Simulation summary

compound & system & theory & remark & detachment energy of one atom to an isolated adatom [eV] \\
\hline
a 3-atom Ni cluster on Si(111), with one CH3 on each top Si atom & lowest form found, unreacted with the surface & rev-vdW-DF2 & the same calculation in r2SCAN+rVV10 missed its lab check; an atom lies within the surface; may include a change of the surface itself; the lowest form lies wholly beneath the top layer; a much lower form may have been missed; the flat form isn't level & 0.43 \\